Simulation summary

GeSb2Se2Te2 (space group R3m)
functional: optB88-vdW
remark: doubtful: it includes the strain energy of another functional's geometry
formation energy per atom: -0.16 eV per atom

In2GaPAs2 (space group P3m1)
functional: r2SCAN meta-GGA
remark: doubtful: it includes the strain energy of another functional's geometry
formation energy per atom: -0.39 eV per atom

LaCl3, (0001) film, about 9 Å thick, with I for the outermost Cl
functional: DFT (PBE)
IP: 6.07 eV

PtSeTe (space group P3m1), (11-20) surface, 5.9 Å film
functional: r2SCAN meta-GGA
remark: doubtful: it includes the strain energy of another functional's geometry
surface energy: 0.78 J/m2